hexagonal As2 Sc3 Te1 [P63/mmc] / N12 / DOS within ~0.4 eV of EF 0.311 states/eV per atom
orthorhombic Nb1 Ta11 [Cmmm], tantalum-site lead (Pb_Ta) (site 2 of 5), Pb doping level: 9.09% / r2SCAN+SOC / DOS within ~0.4 eV of EF 0.923 states/eV per atom
monoclinic La2 O6 Pd1 Sc1 [C2/m], neutral hydrogen in an interstitial position (H_i), calculated in a cell of 30 atoms / OFR2 (remark: doubtful: the average over energy may be far from the value at the Fermi level itself, and can even change the other way) / DOS within ~0.4 eV of EF 0.169 states/eV per atom
tetragonal Pt1 Sr1 Zn1 [P4/nmm], neutral platinum vacancy (V_Pt), calculated in a cell of 24 atoms / DFT (PBEsol) / DOS within ~0.4 eV of EF 0.447 states/eV per atom